First-principles data

* ZnSc2B2 (No. 65): r²SCAN ε′(633 nm) 4.4, imaginary dielectric function ε2(633 nm) 7.9
* Pb3Th5 (No. 193): r²SCAN reflectance at a wavelength of 450 nm 53 %, reflectance at a wavelength of 550 nm 56 %, reflectance at a wavelength of 633 nm 56 %, reflectance at a wavelength of 650 nm 56 %
* IrMgLaGe2 (No. 119): r²SCAN second-order elastic constant C11 171 GPa, second-order elastic constant C12 72.6 GPa, second-order elastic constant C13 74.3 GPa, second-order elastic constant C33 182 GPa, second-order elastic constant C44 72.0 GPa, second-order elastic constant C66 59.1 GPa
* ordered Sr0.5Ca0.5ZnGe (No. 164): r²SCAN ηQ(Zn) 0.00, absolute value of eQV_zz/h at the zinc nucleus 32.9 MHz, highest-frequency Zn NQR line 9.88 MHz, principal component of the electric field gradient at the germanium site -1.47 ×10²¹ V/m², ηQ(Ge) 0.00, absolute value of eQV_zz/h at the germanium nucleus 6.96 MHz
* V5Zr5Si6 (No. 38): r²SCAN formation energy -0.74 eV atom⁻¹
* Ag4LaCaSi4 (No. 123): r²SCAN absolute value of eQV_zz/h at the lanthanum nucleus 30.4 MHz, highest-frequency La NQR line 6.51 MHz, principal component of the electric field gradient at the silver site -2.95 ×10²¹ V/m², ηQ(Ag) 0.56
* Co4Ti3Mg (No. 166): r²SCAN bulk elastic modulus 145 GPa
* Ta2Ca3O8 (No. 88): r²SCAN valence-band hole effective mass within the ab plane 14 m₀, hole effective mass along [001] 15 m₀
* Cs2Ba2PuO6 (C2/m): r²SCAN effective mass mn* for electrons 5° away from the a axis 16 m₀, effective electron mass at 5° to the ab-plane normal 34 m₀, electron effective mass along [010] 48 m₀
* antiperovskite InSm3N: r²SCAN reflectance at a wavelength of 450 nm 51 %, reflectance at a wavelength of 550 nm 54 %, reflectance at a wavelength of 633 nm 60 %, reflectance at a wavelength of 650 nm 58 %
* RhRu3 (No. 187): r²SCAN reflectance at a wavelength of 450 nm 74 %, reflectance at a wavelength of 550 nm 73 %, reflectance at a wavelength of 633 nm 70 %, reflectance at a wavelength of 650 nm 69 %
* SnTi2CaO6 (No. 38): HSE06 calculated smallest direct gap 2.87 eV, calculated Eg (with SOC) 2.87 eV, calculated Eg^dir (with SOC) 2.87 eV